Sc3Mg (space group P63/mmc) by r2SCAN => smallest scandium–scandium separation d_min 3.23 Å, nearest-neighbour Sc–Mg distance 3.24 Å
Cs4Y3ScSe8 (space group R-3m) by r2SCAN+rVV10 => nearest-neighbour Sc–Se distance 2.78 Å, nearest-neighbour Y–Se distance 2.87 Å, nearest-neighbour Cs–Se distance 3.53 Å
Rh2CrGe (space group Fm-3m) by r2SCAN => nearest-neighbour Rh–Cr distance 2.61 Å, nearest-neighbour Rh–Ge distance 2.61 Å
Y3Mg3PtGe2 (space group P-62m) by r2SCAN => nearest-neighbour Mg–Pt distance 2.75 Å, nearest-neighbour Mg–Ge distance 2.83 Å, nearest-neighbour Y–Pt distance 3.00 Å
Rb2Li2SiO4 (space group P-1) by r2SCAN => nearest-neighbour Si–O distance 1.62 Å, nearest-neighbour Li–O distance 1.86 Å, nearest-neighbour Rb–O distance 2.76 Å
Pd8GaBi2 (space group C2/m) by r2SCAN => nearest-neighbour Pd–Ga distance 2.57 Å, nearest-neighbour Pd–Bi distance 2.72 Å
YMgAu4Al2 (space group R-3m) by r2SCAN => nearest-neighbour Au–Al distance 2.68 Å, nearest-neighbour Mg–Au distance 2.71 Å, nearest-neighbour Y–Au distance 3.02 Å
Sr2AgAs (space group Amm2) by r2SCAN+rVV10 => nearest-neighbour Ag–As distance 2.90 Å, nearest-neighbour Sr–As distance 3.22 Å, nearest-neighbour Sr–Ag distance 3.24 Å
CuAu5Ga4 (space group C2/m) by r2SCAN => nearest-neighbour Cu–Ga distance 2.47 Å, nearest-neighbour Au–Ga distance 2.57 Å
NiSe (space group P42/mnm) by r2SCAN => nearest-neighbour Ni–Se distance 2.28 Å
Fr2K3H5 (space group C2/m) by r2SCAN+rVV10 => nearest-neighbour K–H distance 2.63 Å, nearest-neighbour Fr–H distance 3.17 Å
ZrCuAuAl (space group P63mc) by r2SCAN => nearest-neighbour Cu–Al distance 2.56 Å, nearest-neighbour Au–Al distance 2.65 Å, nearest-neighbour Zr–Cu distance 2.83 Å
ZrCu2Si2 (space group I4/mmm) by r2SCAN => smallest silicon–silicon separation d_min 2.28 Å, nearest-neighbour Cu–Si distance 2.34 Å, nearest-neighbour Zr–Si distance 2.88 Å
Sr3CrSbO7 (space group I4mm) by r2SCAN+U => nearest-neighbour Sb–O distance 1.91 Å, nearest-neighbour Cr–O distance 1.95 Å, nearest-neighbour Sr–O distance 2.32 Å
Tl3MgPu2S6 (space group C2/m) by r2SCAN+rVV10 => nearest-neighbour Mg–S distance 2.67 Å, nearest-neighbour Pu–S distance 2.73 Å, nearest-neighbour Tl–S distance 3.19 Å
Ba3Mg2Au4Ga2 (space group P-3m1) by r2SCAN => nearest-neighbour Au–Ga distance 2.65 Å, nearest-neighbour Mg–Au distance 2.70 Å, nearest-neighbour Ba–Au distance 3.39 Å, nearest-neighbour Ba–Ga distance 3.52 Å
Cu13SnVAs2S16 (space group Cc) by r2SCAN => nearest-neighbour V–S distance 2.21 Å, nearest-neighbour Cu–S distance 2.25 Å, nearest-neighbour As–S distance 2.26 Å, nearest-neighbour Sn–S distance 2.41 Å
Sr2Ni5Sn4 (space group C2/m) by r2SCAN => smallest nickel–nickel separation d_min 2.41 Å, nearest-neighbour Ni–Sn distance 2.48 Å, nearest-neighbour Sr–Ni distance 3.21 Å
CaH4C4O6 (space group C2221) by r2SCAN => nearest-neighbour H–O distance 0.99 Å, nearest-neighbour H–C distance 1.10 Å, nearest-neighbour C–O distance 1.26 Å, nearest-neighbour Ca–O distance 2.36 Å
YCoIrGe2 (space group I-4m2) by r2SCAN => nearest-neighbour Co–Ge distance 2.40 Å, nearest-neighbour Ir–Ge distance 2.40 Å, nearest-neighbour Y–Ge distance 3.12 Å
C17H13F5N2O2 (space group P-1) by r2SCAN+rVV10 => nearest-neighbour H–N distance 1.02 Å, nearest-neighbour C–H distance 1.08 Å, nearest-neighbour C–O distance 1.23 Å, nearest-neighbour C–F distance 1.32 Å, smallest carbon–carbon separation d_min 1.38 Å
NiPd (space group Pmma) by r2SCAN => nearest-neighbour Ni–Pd distance 2.56 Å
La6Au2CN (space group P21/c) by r2SCAN => nearest-neighbour La–N distance 2.60 Å, nearest-neighbour La–C distance 2.62 Å, nearest-neighbour La–Au distance 3.09 Å
La3Ga4Ge2 (space group C2/m) by r2SCAN => smallest gallium–gallium separation d_min 2.45 Å, nearest-neighbour Ga–Ge distance 2.49 Å, nearest-neighbour La–Ga distance 3.16 Å